Q: What does DFT-PBEsol give for Ni4Zr4GeSi3 [Pm, #6] (fixed Ti4Ni4GeSi3 cell)?
A: The electronic DOS in a window of about ±0.4 eV centered on the Fermi energy is 0.425 states/eV per atom.